According to GGA-PBEsol, F6 Hf1 Zn1 in Fm-3m has a shear modulus (Hill average) of 32.73 GPa, a Young's modulus (Hill average) of 87.65 GPa, an elastic constant C11 of 191.8 GPa, an elastic constant C12 of 40.11 GPa and an elastic constant C44 of 17.16 GPa. According to PET-OMAD-S (machine-learned potential), Ge1 Rh1 Y2 in Amm2 has a shear modulus (Hill average) of 33.94 GPa, a Young's modulus (Hill average) of 90.54 GPa, a Poisson's ratio (Hill average) of 0.334, a longitudinal speed of sound in a polycrystal of 4.464 km/s, a transverse speed of sound in a polycrystal of 2.230 km/s and an elastic Debye temperature of 267.9 K. According to PET-MAD-S 1.6+D3(BJ) (machine-learned potential), ordered Ba0.5Sr0.25Ca0.25S in P2/m has a shear modulus (Hill average) of 32.76 GPa, a Young's modulus (Hill average) of 81.24 GPa, a Poisson's ratio (Hill average) of 0.240, a longitudinal speed of sound in a polycrystal of 4.991 km/s, a transverse speed of sound in a polycrystal of 2.919 km/s and an elastic Debye temperature of 315.0 K. According to PET-OMAD-S (machine-learned potential), NiSbAs in P21/c has a shear modulus (Hill average) of 45.50 GPa, a Young's modulus (Hill average) of 119.5 GPa, a Poisson's ratio (Hill average) of 0.313, a longitudinal speed of sound in a polycrystal of 4.652 km/s, a transverse speed of sound in a polycrystal of 2.428 km/s and an elastic Debye temperature of 306.8 K. At the PET-OMAD-S (machine-learned potential) level, ordered BeSe0.4Te0.6 in I-4m2 shows a shear modulus (Hill average) of 43.04 GPa, a Young's modulus (Hill average) of 105.8 GPa, an elastic constant C11 of 128.9 GPa, an elastic constant C12 of 23.43 GPa, an elastic constant C13 of 44.32 GPa and an elastic constant C33 of 105.2 GPa. At the DFT-LDA level, Ag1 La1 O1 in P4/nmm shows a shear modulus (Hill average) of 24.85 GPa, a Young's modulus (Hill average) of 67.02 GPa, an elastic constant C11 of 121.5 GPa, an elastic constant C12 of 53.24 GPa, an elastic constant C13 of 52.53 GPa and an elastic constant C33 of 106.4 GPa. At the PET-OMat-S (machine-learned potential) level, ordered Hf0.5Zr0.5CoAs in P-4m2 shows a shear modulus (Hill average) of 81.94 GPa, a Young's modulus (Hill average) of 206.8 GPa, an elastic constant C11 of 253.1 GPa, an elastic constant C12 of 94.45 GPa, an elastic constant C13 of 86.97 GPa and an elastic constant C33 of 260.2 GPa. According to PET-OMat-S (machine-learned potential), Al1 Cu1 La2 in Pmm2 has a shear modulus (Hill average) of 22.73 GPa, a Young's modulus (Hill average) of 57.73 GPa, a Poisson's ratio (Hill average) of 0.270, a longitudinal speed of sound in a polycrystal of 3.446 km/s, a transverse speed of sound in a polycrystal of 1.934 km/s and an elastic Debye temperature of 218.7 K. According to PET-OMat-S (machine-learned potential), Cu4 Ir1 Ta1 in F-43m has a shear modulus (Hill average) of 85.24 GPa, a Young's modulus (Hill average) of 223.8 GPa, an elastic constant C11 of 328.5 GPa, an elastic constant C12 of 134.1 GPa, an elastic constant C44 of 78.08 GPa and a Poisson's ratio (Hill average) of 0.312. At the AM05 level, As1 Au1 Ba2 in R-3m shows a shear modulus (Hill average) of 13.21 GPa, a Young's modulus (Hill average) of 33.85 GPa, an energy relative to the Fm-3m structure of 116.2 meV/atom, a Poisson's ratio (Hill average) of 0.282 and a longitudinal speed of sound in a polycrystal of 2.659 km/s. At the r²SCAN level, Al2 As1 In1 P2 in Imm2 shows a shear modulus (Hill average) of 43.37 GPa, a Young's modulus (Hill average) of 109.9 GPa, a Poisson's ratio (Hill average) of 0.267, a Vickers hardness (empirical estimate) of 6.549 GPa and a longitudinal speed of sound in a polycrystal of 6.068 km/s. At the SevenNet-0 (machine-learned potential) level, Cd2 Mg3 S6 Zn1 in Cm shows a shear modulus (Hill average) of 20.13 GPa, a Young's modulus (Hill average) of 53.78 GPa, a highest zone-centre vibration of the computed cell of 331.4 cm⁻¹, a Poisson's ratio (Hill average) of 0.336, a longitudinal speed of sound in a polycrystal of 5.004 km/s and a transverse speed of sound in a polycrystal of 2.487 km/s. At the MACE-MPA-0 (machine-learned potential) level, Ir1 Ru2 Si3 in P4/mmm shows a shear modulus (Hill average) of 83.12 GPa, a Young's modulus (Hill average) of 228.5 GPa, an elastic constant C11 of 445.2 GPa, an elastic constant C12 of 227.5 GPa, an elastic constant C13 of 225.4 GPa and an elastic constant C33 of 485.7 GPa. According to SevenNet-0 (machine-learned potential), Ga1 N1 Zr2 in R-3m has a shear modulus (Hill average) of 44.29 GPa, a Young's modulus (Hill average) of 119.9 GPa, an elastic constant C11 of 196.5 GPa, an elastic constant C12 of 90.41 GPa, an elastic constant C13 of 119.0 GPa and an elastic constant C33 of 182.0 GPa. At the DFT-LDA level, KBaSb in P63/mmc shows a shear modulus (Hill average) of 15.94 GPa, a Young's modulus (Hill average) of 40.17 GPa, an elastic constant C11 of 58.76 GPa, an elastic constant C12 of 32.08 GPa, an elastic constant C13 of 11.97 GPa and an elastic constant C33 of 36.80 GPa. At the MACE-MPA-0 (machine-learned potential) level, rubidium ozonide in P21 (remark: doubtful: it relaxed to a cell whose proportions differ from the given one's by over 8%) shows a shear modulus (Hill average) of 9.15 GPa, a Young's modulus (Hill average) of 23.67 GPa, a Poisson's ratio (Hill average) of 0.293, a longitudinal speed of sound in a polycrystal of 3.318 km/s, a transverse speed of sound in a polycrystal of 1.795 km/s and an elastic Debye temperature of 221.6 K. According to GGA-PBEsol, Cd1 Rh3 in P63/mmc has a shear modulus (Hill average) of 67.25 GPa, a Young's modulus (Hill average) of 182.7 GPa, an elastic constant C11 of 321.3 GPa, an elastic constant C12 of 177.7 GPa, an elastic constant C13 of 137.6 GPa and an elastic constant C33 of 384.3 GPa. At the PET-OMAD-S (machine-learned potential) level, TiNiSi-type TiPtGe shows a shear modulus (Hill average) of 69.95 GPa, a Young's modulus (Hill average) of 185.2 GPa, a Poisson's ratio (Hill average) of 0.324, a longitudinal speed of sound in a polycrystal of 4.847 km/s, a transverse speed of sound in a polycrystal of 2.474 km/s and an elastic Debye temperature of 332.5 K. According to MACE-MPA-0+D3(BJ) (machine-learned potential), Ca1 O6 Se1 Zn2 in R3 has a shear modulus (Hill average) of 52.14 GPa, a Young's modulus (Hill average) of 139.1 GPa, an elastic constant C11 of 237.8 GPa, an elastic constant C12 of 122.0 GPa, an elastic constant C13 of 95.01 GPa and an elastic constant C33 of 178.2 GPa. At the MACE-MPA-0+D3(BJ) (machine-learned potential) level, Al2 Br2 S1 Te1 in P-1 shows a shear modulus (Hill average) of 9.23 GPa, a Young's modulus (Hill average) of 23.40 GPa, a highest zone-centre vibration of the computed cell of 461.8 cm⁻¹ and a Poisson's ratio (Hill average) of 0.268. According to MACE-MPA-0 (machine-learned potential), Fe2 V1 in I4/mmm has a shear modulus (Hill average) of 75.58 GPa, a Young's modulus (Hill average) of 197.5 GPa, an elastic constant C11 of 229.0 GPa, an elastic constant C12 of 138.5 GPa, an elastic constant C13 of 133.1 GPa and an elastic constant C33 of 269.7 GPa. At the GGA-PBEsol level, Al5 Bi3 Se3 in Pmm2 shows a shear modulus (Hill average) of 15.76 GPa, a Young's modulus (Hill average) of 40.13 GPa, a Poisson's ratio (Hill average) of 0.273, a longitudinal speed of sound in a polycrystal of 3.155 km/s, a transverse speed of sound in a polycrystal of 1.762 km/s and an elastic Debye temperature of 188.6 K. According to PET-OMat-S (machine-learned potential), Bi1 K1 Na2 in Fm-3m has a shear modulus (Hill average) of 9.36 GPa, a Young's modulus (Hill average) of 23.40 GPa, an elastic constant C11 of 23.91 GPa, an elastic constant C12 of 11.47 GPa, an elastic constant C44 of 12.31 GPa and a Poisson's ratio (Hill average) of 0.250. According to PBEsol+SOC, H2 K2 Te1 in C2/c has a shear modulus (Hill average) of 5.08 GPa, a Young's modulus (Hill average) of 13.63 GPa, a Poisson's ratio (Hill average) of 0.341, a longitudinal speed of sound in a polycrystal of 2.842 km/s and a transverse speed of sound in a polycrystal of 1.397 km/s. At the PET-OMAD-S (machine-learned potential) level, Ag1 La1 S3 Sr1 in C2/m shows a shear modulus (Hill average) of 21.98 GPa, a Young's modulus (Hill average) of 57.36 GPa, a highest zone-centre vibration of the computed cell of 272.7 cm⁻¹, a Poisson's ratio (Hill average) of 0.304, a longitudinal speed of sound in a polycrystal of 3.990 km/s and a transverse speed of sound in a polycrystal of 2.116 km/s. According to PET-OMAD-S (machine-learned potential), LaCuAl5 in P4/mmm has a shear modulus (Hill average) of 36.86 GPa, a Young's modulus (Hill average) of 95.11 GPa, an elastic constant C11 of 129.4 GPa, an elastic constant C12 of 41.99 GPa, an elastic constant C13 of 53.78 GPa and an elastic constant C33 of 121.5 GPa. At the PET-OMat-S (machine-learned potential) level, ordered Sr2SnSi1.5Ge0.5 in Cm shows a shear modulus (Hill average) of 23.88 GPa, a Young's modulus (Hill average) of 59.42 GPa, a highest zone-centre vibration of the computed cell of 360.5 cm⁻¹, an energy of mixing from Sr2SnGe2 and Sr2SnSi2 in the Cmmm structure of 3.864 meV/atom, a Poisson's ratio (Hill average) of 0.244 and a longitudinal speed of sound in a polycrystal of 3.972 km/s. According to MACE-MPA-0 (machine-learned potential), AgHg2GaTe4 in I-42m has a shear modulus (Hill average) of 13.13 GPa, a Young's modulus (Hill average) of 34.99 GPa, an elastic constant C11 of 46.03 GPa, an elastic constant C12 of 29.72 GPa, an elastic constant C13 of 29.87 GPa and an elastic constant C33 of 42.87 GPa. According to DFT-LDA, MgCd3SeTe2S in Pm has a shear modulus (Hill average) of 15.40 GPa, a Young's modulus (Hill average) of 41.91 GPa, a highest zone-centre vibration of the computed cell of 343.7 cm⁻¹, an energy of mixing from MgCd3SeTe3 and MgCd3SeS3 in the Amm2 structure of 29.15 meV/atom, a Poisson's ratio (Hill average) of 0.361 and a longitudinal speed of sound in a polycrystal of 3.664 km/s. At the MACE-MPA-0 (machine-learned potential) level, ordered BaSrTiSe3.5S0.5 in P1 shows a shear modulus (Hill average) of 10.88 GPa, a Young's modulus (Hill average) of 28.05 GPa, a highest zone-centre vibration of the computed cell of 406.1 cm⁻¹, an energy of mixing from BaSrTiS4 and BaSrTiSe4 in the P21/m structure of -6.534 meV/atom, a Poisson's ratio (Hill average) of 0.289 and a longitudinal speed of sound in a polycrystal of 2.939 km/s. At the EAM (force field) level, Cu1 Pd2 Pt1 in P4/mmm shows a shear modulus (Hill average) of 62.29 GPa, a Young's modulus (Hill average) of 170.4 GPa, an elastic constant C11 of 264.8 GPa, an elastic constant C12 of 191.9 GPa, an elastic constant C13 of 189.8 GPa and an elastic constant C33 of 260.6 GPa. At the PET-OMat-S (machine-learned potential) level, Nb2 W1 Zr1 in P4/mmm shows a shear modulus (Hill average) of 34.05 GPa, a Young's modulus (Hill average) of 94.55 GPa, an elastic constant C11 of 234.2 GPa, an elastic constant C12 of 124.1 GPa, an elastic constant C13 of 98.00 GPa and an elastic constant C33 of 181.3 GPa.